Simulation summary

crystal	symmetry	case	method	theoretical energy gap [eV]	experiment
gamma-triphosphorus pentanitride	-	external pressure of 4 GPa	rev-vdW-DF2	2.6	P3N5 (amorphous): optical gap = 5.1 eV (film, approximate value)
K2SrH2Br2	P4/mmm	-	AM05+U	2.8	-
MgP2SnS6	-	free-standing 2D crystal, -0.8% in-plane biaxial strain	GLLB-SC	3.1	-
tetragonal barium titanate	P4mm	(100) plane strained biaxially by +1.5%, remaining dimensions unchanged	HSEsol	3.2	BaTiO3 (P4mm): band gap = 3.2 eV (undoped)